- ZnCl2 (P42/nmc): hybrid DFT (HSE06) calculated direct gap Eg^dir 5.42 eV
- As2 K2 O1 Y2 (I4/mmm, #139): hybrid DFT (HSE06) calculated direct gap Eg^dir 0.60 eV
- Ca2InS2Br3 (C2/m): hybrid DFT (HSE06) calculated direct gap Eg^dir 2.78 eV
- Br3 Ge1 Li1 (R3c, #161): DFT (r2SCAN) calculated direct gap Eg^dir 3.44 eV
- t-ZrO2: r2SCAN+rVV10 calculated direct gap Eg^dir 4.70 eV [observed: ZrO2 (tetragonal, P42/nmc): smallest direct gap 5.87 eV (film, nanostructure, 5 nm layers in Al2O3 nanolaminate, Al2O3 absorption subtracted, optical transmission and reflection)]
- norsethite BaMg(CO3)2 (R-3m, #166): hybrid DFT (HSE06) calculated direct gap Eg^dir 6.15 eV
- Cl3 Ge1 Na1 (R3c, #161): hybrid DFT (HSE06) calculated direct gap Eg^dir 3.49 eV
- Be2AuInTe4 (I-4): hybrid DFT (HSE06) calculated direct gap Eg^dir 1.47 eV
- I1 In1 (Fm-3m, #225): hybrid DFT (HSE06) calculated direct gap Eg^dir 1.53 eV
- In2Te3Se2 (Cmc21): hybrid DFT (HSE06) calculated direct gap Eg^dir 1.58 eV
- Cs1 H3 Hf2 O6 (R3, #146): hybrid DFT (HSE06) calculated direct gap Eg^dir 5.56 eV, calculated band gap with SOC 5.06 eV
- P4 Sr3 (Fdd2, #43): hybrid DFT (HSE06) calculated direct gap Eg^dir 1.69 eV
- Ba1 O6 Pb1 Sn2 (R3, #146): hybrid DFT (HSE06) calculated direct gap Eg^dir 3.12 eV, ρ 8.14 g/cm3
- B8 Ca6 La6 O27 (P-62m, #189): hybrid DFT (HSE06) calculated direct gap Eg^dir 6.87 eV
- vacancy-ordered double perovskite Cs2PdI6: hybrid DFT (HSE06) calculated direct gap Eg^dir 0.57 eV
- ordered Na0.5Li0.5I (Pmn2_1, #31): hybrid DFT (HSE06) calculated direct gap Eg^dir 4.58 eV
- Al1 F4 K1 (P2_1/c, #14): hybrid DFT (HSE06) calculated direct gap Eg^dir 9.65 eV
- AgAuCl4 (I-4): hybrid DFT (HSE06) calculated direct gap Eg^dir 2.00 eV
- C1 O4 Th1 (Amm2, #38): r2SCAN+rVV10 calculated direct gap Eg^dir 5.08 eV
- half-Heusler ZrCoBi: hybrid DFT (HSE06) calculated direct gap Eg^dir 2.27 eV
- CaCl2 (Pca21): r2SCAN+rVV10 calculated direct gap Eg^dir 6.14 eV [observed: CaCl2 (Pnnm): band gap 10.5 eV (single crystal, XPS and quantum yield)]
- Ba1 Mg2 Sb2 (P-3m1, #164): hybrid DFT (HSE06) calculated direct gap Eg^dir 2.11 eV
- HgCdPCl (C2/m): hybrid DFT (HSE06) calculated direct gap Eg^dir 1.28 eV
- Dy1 Li1 O6 Ti2 (Pmc2_1, #26): hybrid DFT (HSE06) (remark: 4f levels left out) calculated direct gap Eg^dir 4.97 eV